Task: estimate the HSE06 result for Tc on Hf's site in monoclinic HfO2 [P21/c] (charge +1, spin 1, about C1 symmetry, nucleus: Hf with 7 O at 2.03 to 2.24 Å, 3.41 Å from the atom with the most spin) (remark: hardly checked against measurements for such a metal; the isotropic part lacks core polarization).
Answer: ¹⁷⁷Hf isotropic hyperfine parameter a_iso 8.56 MHz and ¹⁷⁷Hf dipolar HFC A_dip (A∥ = A_iso + 2A_dip) 0.62 MHz